Computed values

At the DFT-PBEsol level, CdInGaSe2Te2 (space group C2) (+2.4% uniaxial strain along [001]) shows an energy relative to the unstrained cell of 1.539 meV/atom and a uniaxial stress, positive in tension of 0.693 GPa.

At the DFT-HSE06 level, La2Mg (space group P4/mmm) shows a density of states within about 0.2 eV of the Fermi level of 0.911 states/eV per atom.